Calculated properties

formula & symmetry & case & functional & work function [eV] & measured \\
\hline
Cr5B3 & I4/mcm & (001) surface, no spin & DFT (r2SCAN) & 4.75 & Cr5B3 (I4/mcm): work function = 2.74 eV (298 K) \\